Computed values

We ran CAM-B3LYP on CaSrS6 (P-4) and found that its mixing enthalpy with respect to P-421m SrS3 and P-421m CaS3 is 1.634 meV per atom.